Computed values

HSE06 + one-dimensional multiphonon theory gives the N_O-N_O complex in m-HfO2 (3-fold Hf-coordinated O site (mean distance 2.08 Å) and 3-fold Hf-coordinated O site (mean distance 2.08 Å), total magnetic moment 1 μB for q = +3 and 2 μB for q = +2, metastable configuration for q = +3) (remark: it has rearranged away from the named sites; the spin is unsure; the host also self-traps holes; the repulsion is overstated; such values missed their lab check badly, and real capture can be far faster) a direct nonradiative multiphonon hole capture cross section at T = 300 K, initial charge state +2 of 1.4e-20 cm², a direct nonradiative multiphonon hole capture cross section at T = 150 K, initial charge state +2 of 2.4e-22 cm², a direct nonradiative multiphonon hole capture cross section at T = 450 K, initial charge state +2 of 1.1e-19 cm², a hole capture coefficient C_p at 300 K by direct multiphonon capture, initial charge state +2 of 9.4e-14 cm³/s and an activation energy of the hole capture cross section near 300 K for charge state +2 of 0.14 eV.